Task: estimate the DFT-r2SCAN result for monoclinic Na2Hf2O5 [C2/m, no. 12] (under uniaxial strain of +1.5% in the [100] direction).
Answer: a 12.80 Å, unit-cell edge length b 3.826 Å, lattice constant c 6.119 Å, theoretical density 5.353 g/cc, avg. NN distance rNN 2.013 Å and minimum first-shell coordination distance d_min of O 1.875 Å

Q: What does DFT-HSE06 give for rhombohedral Ti7NbC4 [R3m, no. 160] (remark: without LO-TO splitting)?
A: The highest optical phonon frequency at Γ is 750 cm-1.